NiGeF6 [R-3] | r2SCAN+U | free path beyond which half of the heat is carried at 300 K by the Boltzmann equation in r2SCAN+U: 29.5 nm | share of the heat-carrying phonons' scattering that is by four-phonon collisions at 300 K by the Boltzmann equation in r2SCAN+U: 10.0 %